DFT results

PBEsol ΔSCF on r2SCAN+rVV10 geometries run on α-cristobalite SiO2(101) with 4.9 single silanols per nm², C atom (in C9H17HfN2O3; bonded to H, 2 C and Hf; one of 5 alike) of the adsorbed product of the step O-Hf(C5H5)(NMe2)2* + O3 → O-Hf(C5H5)(NMe2)(NMeCH2-OOOH)* (earlier: HfCp(NMe2)3 binds at O-H and loses NMe2 as HNMe2), coverage 0.61 per nm² (remark: its lab check passed, but had no case like this; the product may have lower forms) finished: core-level C 1s binding energy (from the vacuum level of the adsorbate-free surface, calibrated to one measured line) = 290.28 eV
PBEsol ΔSCF on r2SCAN+rVV10 geometries run on bare RuAl(110) surface, Ta atom (bonded to 5 N, and to 2 Al of the surface) of intact adsorbed Ta(NMe2)5, areal coverage of 1.00 per square nanometer (remark: not checked against measurements; at best metastable, as a reacted form is lower; less sure for a transition metal in a compound) finished: core-level Ta 4f7/2 binding-energy shift (relative to Ta bonded to 5 N in gaseous Ta(NMe2)5, after adding the adsorbate-free surface's work function) = -0.05 eV
r2SCAN run on monoclinic tungsten trioxide (space group P2_1/c), titanium at the tungsten position (Ti(W)) (remark: this charge state isn't settled) finished: Bader charge of the Ti atom (defect charge +2) = 2.34 e, Bader charge of the Ti atom (defect charge +1) = 2.34 e, Bader charge of the Ti atom (defect charge -2) = 2.36 e
r2SCAN+rVV10 run on initially clean Mo(100) after adsorption of 2.5 Cl atoms per nm², A = 0.79 nm² per surface cell (remark: r2SCAN+rVV10's magnetism here may be an artefact) finished: mean Bader charge before the modification (surface Mo bonded to 1 Cl of the added atoms) = -0.10 e, mean Bader charge after the modification (surface Mo bonded to 1 Cl of the added atoms) = 0.23 e, mean length of the intact back bonds to Mo before the modification (surface Mo bonded to 1 Cl of the added atoms) = 2.713 Å, mean length of the intact back bonds to Mo after the modification (surface Mo bonded to 1 Cl of the added atoms) = 2.821 Å
r2SCAN run on In-Ga-Zn oxide (amorphous, 5:1:3 metal atomic ratio), O atom (bonded to 3 In and 1 Zn; 3.27 Å from the defect) at interstitial H (charge -1; as H on metal; nearest metals Zn at 1.7 Å, In at 2.0 Å, In at 3.0 Å, Zn at 3.1 Å and In at 3.5 Å) (remark: not checked against measurements; a learned potential made the glass; usually not the lowest form at this charge; without the cell's charged background, about 0.2 eV higher per unit of positive charge; with the core hole its sign may differ) finished: initial-state O 1s binding-energy shift (relative to its element's mean in the defect-free film) = -0.47 eV, initial-state O 1s binding-energy shift (relative to the same atom without the defect) = -0.09 eV
r2SCAN+rVV10 run on GaCl3 adsorbed on bare cubic TaN(100), distorted, coverage 0.65 per nm², intact (remark: partly dissociated, with a bond stretched by over 18%; the thin slab distorts; the surface is metastable, as it has a lower form; at best metastable, as a reacted form is lower in r2SCAN+rVV10) finished: net Bader charge on the adsorbate = -1.15 e, work function change on adsorption = 1.10 eV
harmonic transition-state theory on rev-vdW-DF2 run on the reaction Ti(N(CH3)2)2Cl* → Ti(N(CH3)2)2* + Cl* on Al-terminated γ-TiAl(110) (remark: this method missed its lab check on barriers) finished: log10 of the forward rate constant in s⁻¹ (200 °C) = 7.8, log10 of the forward rate constant in s⁻¹ (300 °C) = 8.8, log10 of the forward rate constant in s⁻¹ (400 °C) = 9.4, log10 of the backward rate constant in s⁻¹ (300 °C, per site at unit coverages) = 11.9
r2SCAN run on interstitial O in amorphous In-Ga-Zn-O with an In:Ga:Zn atomic ratio of 1:1:2, site that forms a peroxide in charge state 0, with one O bonded to Ga at 1.97 and 2.05 Å and the other to Ga at 1.92 Å and Zn at 1.95 Å (remark: a learned potential made the glass; not checked against measurements, and a related check on crystals missed; a single hole may be bound too weakly; one site in one model; includes a lasting rearrangement of the glass) finished: transition level below conduction band (0/-1) = 0.44 eV, transition level below conduction band (-1/-2) = 0.85 eV, transition level above valence band (0/-1) = 0.93 eV, transition level above valence band (-1/-2) = 0.52 eV